DFT results

At the transition-state theory on r²SCAN+rVV10 (no better than guessing on published processes) level, the initial uptake of bis(acetylacetonato)dioxomolybdenum after the inhibitor (dimethylamino)trimethylsilane (100 Pa; a full layer wherever it stays) on bare Mo(110) versus amorphous Si3N4 with 4.3 NH2 and 4.3 NH per nm² (precursor at 10 Pa) (remark: this method missed its lab check on sticking probabilities; first steps on ideal surfaces, not a film's selectivity; one patch of a glass that a learned potential made; the slab has a lower form; this approach missed its lab check on selectivity; uptake on Mo(110) may be too high; uptake on Si3N4 may be too low) shows a base-10 logarithm of the uptake rate on Mo(110) relative to Si$_{3}$N$_{4}$ at 150 °C of 1.2, a base-10 logarithm of the uptake rate on Mo(110) relative to Si$_{3}$N$_{4}$ at 250 °C of 2.2 and a base-10 logarithm of the uptake rate on Mo(110) relative to Si$_{3}$N$_{4}$ at 350 °C of 3.0.